Within ωB97X-D3(BJ), the gas-phase reaction Hf(CH3O)(MeCp)2(CH3) + HOSiH2OSiH2OH → Hf(OSiH2OSiH2OH)(MeCp)2(CH3) + CH3OH (second reactant: a molecular model of a pair of neighbouring silanols; surface modeled: silica) is found to have a H-O Mayer bond order (longer reacting bond in the second reactant) of 0.93.